Computed values

Compound & Space group & Case & Theory & Result \\
\hline
IrRu$_{2}$Si$_{3}$ & P4/mmm, tetragonal & neutral vacancy on the Ru sublattice (V$_{Ru}$), 24 atoms/cell & optB88-vdW & density of states within about 0.4 eV of the Fermi level 0.400 states/eV per atom \\
hcp Ni & P63/mmc & - & PBEsol+DMFT & largest lasting moment of a d shell in the paramagnet 0.328 μB; largest instantaneous moment of a d shell 1.040 μB; mass enhancement of the quasiparticles 2.269 \\
Cu$_{7}$Si & Fm$\bar{3}$m, cubic & Ga replacing Si (Ga$_{Si}$), 1 out of 4 & HSEsol & density of states within about 0.4 eV of the Fermi level 0.199 states/eV per atom \\
NdCo2P2 & I4/mmm & (100) surface, 7.6 Å film & PBEsol & work function 3.93 eV \\